non-crystalline InGaZnO4 formed by cooling at 270 kelvin per picosecond, O atom (bonded to 1 In and 2 Ga; 2.92 Å from the defect) at an O vacancy holding one H (charge +1; as H on metal; the missing O was bonded to 2 In and 2 Ga; nearest metals Ga at 1.8 Å, In at 2.1 Å, Ga at 2.3 Å, In at 2.5 Å and In at 3.6 Å) by r2SCAN (remark: not checked against measurements; a learned potential made the glass; without the cell's charged background, about 0.2 eV higher per unit of positive charge; with the core hole its sign may differ) => initial-state O 1s binding energy relative to the average for oxygen in the defect-free film 0.48 eV, O 1s binding energy shift in the initial-state approximation, relative to the same atom without the defect 0.10 eV